First-principles data

Within r²SCAN, In5RhMg [P4/mmm] is found to have a Rh 4d contribution to N(EF) in states per eV per Rh atom of 0.45, an In 5s contribution to N(EF) in states per eV per In atom of 0.11 and an In 5p contribution to N(EF) in states per eV per In atom of 0.27.